DFT results

1. cubic perovskite thallium manganese chloride, transition: Néel: r2SCAN linear response, mean field linear-response MFA antiferromagnetic transition temperature T_N 203 K